Calculated properties

mBEEF predicts that a neutral W-on-Mo antisite (next to 8 W) in W2Mo5 (space group I4/mmm) (35-atom cell, W-rich) (remark: doubtful: it includes the strain energy of another functional's geometry) has an E_form of 0.02 eV.

r2SCAN+rVV10 predicts that neutral antisite Ru on the Hf sublattice (site 2 of 3) in Hf₅TaRu₆ (space group Immm) (24-atom cell, μi = μi(pure element)) (remark: doubtful: it includes the strain energy of another functional's geometry) has an E_form of 2.86 eV.

hybrid DFT (HSE06) gives a neutral Pt vacancy defect in Ir₃PtAl₄ (space group P4/mmm) (32-atom cell, μi = μi(pure element)) (remark: doubtful: it includes the strain energy of another functional's geometry) an E_form of 2.03 eV.

DFT (LDA) predicts that a neutral Cu vacancy (site 2 of 4) in AgCu8In3 (space group Cm) (36-atom cell, from the pure elements) (remark: doubtful: it includes the strain energy of another functional's geometry) has an E_form of 1.05 eV.

DFT (r2SCAN) predicts that a neutral Cu vacancy defect in Sc₃CuO (space group Cmcm) (30-atom cell, μi = μi(pure element)) has an E_form of 1.41 eV.

DFT (r2SCAN) predicts that a neutral S vacancy (next to 4 Ni) in CoNi5S8 (space group I-4m2) (28-atom cell, from the pure elements) has an E_form of 1.62 eV.

DFT (r2SCAN) predicts that a neutral Mg vacancy defect in MgSc₄Cu₅ (space group P4/mmm) (40-atom cell, μi = μi(pure element)) (remark: doubtful) has an E_form of 1.96 eV.

vdW-DF2 predicts that a neutral Te vacancy defect (site 2 of 2) in a sheet of Pt₃Se₄Te₂ (27-atom cell, μi = μi(pure element)) (remark: doubtful: it includes the strain energy of another functional's geometry) has an E_form of 0.81 eV.